Computed values

Formula & System & Method & Remark & Lower limit of lg(r_TiN(100)/r_SiO2) at 350 °C & Upper end of the estimated range of log10 of the TiN(100)-to-SiO2 uptake rate ratio at 350 °C \\
\hline
bare TiN(100) versus amorphous SiO2 with 4.1 OH per nm² & initial uptake of HfCl4 after the inhibitor ethanol (100 Pa; a full layer wherever it stays), P_prec = 10 Pa & transition-state theory on optB88-vdW//r2SCAN+rVV10 (no better than guessing on published processes) & r2SCAN+rVV10 missed its lab check on sticking probabilities; first steps on ideal surfaces, not a film's selectivity; one patch of a glass that a learned potential made; the limits are for a further step that takes 1 s or no time; the slab has a lower form; this approach missed its lab check on selectivity; uptake on TiN(100) is rough & -13.3 & -12.3 \\